formula; symmetry; case; functional; remark; result; expt.
As2CaLaPd2; P-3m1; -; WC; doubtful: the average over energy may be far from the value at the Fermi level itself, and can even change the other way; density of states within about 0.2 eV of the Fermi level 0.324 states/eV per atom; -
Co3Cu8Ni; P-3m1; -; HSE; -; energy of formation 0.01 eV/atom; -
wurtzite AlN; -; [1-100]–[11-20] shear strain: +3%; GLLB-SC; -; calculated band gap 6.54 eV; unstrained AlN (P63mc): band gap 6.0 eV (direct)
AsBa2; I4/mmm; (100) in-plane biaxial strain of -1.5%; HSE; without LO-TO splitting; top optical phonon 146 cm-1; -
Cs4ORb2Te2; C2/m; -; GGA-PBEsol; -; "shear modulus (Hill average) 7.96 GPa; Young's modulus (Hill average) 20.28 GPa; highest zone-centre vibration of the computed cell 236.7 cm⁻¹; energy of mixing from Cs6OTe2 and Rb6OTe2 in the P-3m1 structure 4.132 meV/atom; Poisson's ratio (Hill average) 0.273; longitudinal speed of sound in a polycrystal 2.359 km/s"; -
Ni2PdSc6Zn3; Cmmm; -; GGA-PBEsol; -; "longitudinal speed of sound in a polycrystal 5.330 km/s; transverse speed of sound in a polycrystal 2.846 km/s; elastic Debye temperature 368.2 K"; -
kotulskite (PdTe); -; biaxially strained by +2.4% in the (10-10) plane, cell otherwise fixed; LDA; -; calculated band gap 0.00 eV; unstrained PdTe (NiAs type, P63/mmc): band gap 0 eV (a metal, no gap)
CdMgSSe; P3m1; (0001) in-plane biaxial strain of -1.5%; r²SCAN; -; "lattice constant a 4.110 Å; lattice constant c 6.905 Å; density 4.072 g/cm³; mean distance to the nearest neighbour 2.517 Å; shortest distance from Se to its first shell of neighbours 2.573 Å; longest distance from Se to its first shell of neighbours 2.609 Å"; -